conversion of adsorbed CH2C(O)NC and adsorbed oxygen into adsorbed CHC(O)NC and adsorbed OH on Ru(10-15) | harmonic transition-state theory on rev-vdW-DF2 (remark: this method missed its lab check on barriers) | log10 of the forward rate constant in s⁻¹ (200 °C, per site at unit coverages) -1.7 | log10 of the forward rate constant in s⁻¹ (300 °C, per site at unit coverages) 0.9 | log10 of the forward rate constant in s⁻¹ (400 °C, per site at unit coverages) 2.7 | log10 of the backward rate constant in s⁻¹ (300 °C, per site at unit coverages) 5.2